Simulation summary

monoclinic SnIrO$_4$ (tin iridium oxide) in P2/m by r²SCAN+rVV10 -> theoretical density 9.20 g/cm^3, signed distance to the hull of all other phases (positive above) 31 meV/atom, cohesive energy of the solid 5.18 eV per atom, density of states at the Fermi energy 0.20 per eV per atom
tetragonal MnB (manganese boride) in I4$_1$/amd by r2SCAN -> theoretical density 6.50 g/cm^3, signed distance to the hull of all other phases (positive above) 12 meV/atom, cohesive energy of the solid 5.17 eV per atom, density of states at the Fermi energy 0.29 per eV per atom [measured: MnB (orthorhombic, Pnma): density 6.45 g/cm³ (298 K)]
orthorhombic NbFeB$_2$ (niobium iron boride) in Pnma by r2SCAN -> theoretical density 7.00 g/cm^3, signed distance to the hull of all other phases (positive above) 172 meV/atom, cohesive energy of the solid 6.30 eV per atom, density of states at the Fermi energy 0.39 per eV per atom
monoclinic NiRhSe$_4$ (nickel rhodium selenide) in P2$_1$/c by r2SCAN -> theoretical density 7.26 g/cm^3, signed distance to the hull of all other phases (positive above) 32 meV/atom, cohesive energy of the solid 3.76 eV per atom, density of states at the Fermi energy 0.53 per eV per atom
monoclinic Bi$_4$ScSi in C2/m by r²SCAN+rVV10 -> theoretical density 8.32 g/cm^3, signed distance to the hull of all other phases (positive above) 120 meV/atom, cohesive energy of the solid 3.38 eV per atom, density of states at the Fermi energy 0.40 per eV per atom
D019 GeMn$_3$ by r2SCAN -> theoretical density 7.22 g/cm^3, signed distance to the hull of all other phases (positive above) 36 meV/atom, cohesive energy of the solid 3.51 eV per atom, density of states at the Fermi energy 0.59 per eV per atom
monoclinic CFGaO$_3$ in P2$_1$/c by r²SCAN+rVV10 -> theoretical density 4.07 g/cm^3, signed distance to the hull of all other phases (positive above) 19 meV/atom, cohesive energy of the solid 5.29 eV per atom
SnMoO3 in P-1 by r²SCAN+rVV10 -> theoretical density 5.73 g/cm^3, signed distance to the hull of all other phases (positive above) 71 meV/atom, cohesive energy of the solid 5.41 eV per atom
tetragonal CdBe$_2$O$_3$ (cadmium beryllium oxide) in P$\bar{4}$2$_1$m by r2SCAN -> theoretical density 5.39 g/cm^3, signed distance to the hull of all other phases (positive above) 51 meV/atom, cohesive energy of the solid 5.22 eV per atom
monoclinic BGeMnO$_5$ in P2$_1$/c by r²SCAN+U -> theoretical density 4.56 g/cm^3, signed distance to the hull of all other phases (positive above) 101 meV/atom
orthorhombic F$_2$Na$_2$OZn in Cmc2$_1$ by r2SCAN -> theoretical density 3.11 g/cm^3, signed distance to the hull of all other phases (positive above) 203 meV/atom, cohesive energy of the solid 3.68 eV per atom
CuCoAuSe3 in P21/m by r²SCAN+rVV10 -> theoretical density 8.22 g/cm^3, signed distance to the hull of all other phases (positive above) 45 meV/atom, cohesive energy of the solid 3.73 eV per atom, density of states at the Fermi energy 0.16 per eV per atom
tetragonal Ni-Pd-Cu compound NiPd$_3$Cu$_2$ in P4/mmm by r2SCAN -> theoretical density 10.63 g/cm^3, signed distance to the hull of all other phases (positive above) 19 meV/atom, cohesive energy of the solid 4.19 eV per atom, density of states at the Fermi energy 0.58 per eV per atom
Mg3Ta2N4 in P21/m by r2SCAN -> theoretical density 7.84 g/cm^3, signed distance to the hull of all other phases (positive above) 49 meV/atom, cohesive energy of the solid 5.63 eV per atom, density of states at the Fermi energy 0.13 per eV per atom
monoclinic FeI$_2$ (iron iodide) in C2/m by r²SCAN+U+rVV10 -> theoretical density 5.30 g/cm^3, signed distance to the hull of all other phases (positive above) -197 meV/atom [measured: FeI2 (P-3m1): density 5.315 g/cm³]
monoclinic YZnGaO$_4$ (yttrium zinc gallium oxide) in C2/c by r2SCAN -> theoretical density 5.57 g/cm^3, signed distance to the hull of all other phases (positive above) 41 meV/atom, cohesive energy of the solid 5.42 eV per atom